crystal, space group, system, functional, uniaxial normal stress (compression negative) [GPa]
In4N3As, "P3m1, no. 156", under uniaxial strain of -3.6% in the [0001] direction, PBEsol, -4.695
Ca2Pt5AuAl4, "Cmmm, no. 65", under uniaxial strain of +1.5% in the [001] direction, r2SCAN-L, 3.089